## dissociative (e,2e) ionization of gas-phase TeCl(NCO) to NCO⁺ and neutral TeCl
B2GP-PLYP-D3(BJ)//ωB97X-D3(BJ) results
remark: not checked against measurements
0 K thermochemical threshold energy: 14.28 eV

## SiFClBr⁻ + I dissociation channel of electron attachment to an isolated SiFClBrI molecule
CCSD(T)//ωB97X-D3(BJ) results
remark: not checked against measurements
0 K thermochemical threshold energy: 0.23 eV